aqueous acid–base equilibrium [Pb(C3H2O4)(H2O)3] ⇌ H⁺ + [Pb(C3H2O4)(OH)(H2O)2]⁻, ligand, in any protonation state: malonate by LC-ωPBE-D3(BJ)/SMD//B3LYP-D4 with no outer waters and a literature proton hydration energy (remark: the same calculation in ωB97M-V/SMD missed its lab check; the method's mean absolute error on like measurements is 4.1 log units) -> pKa value at 25 °C 13.0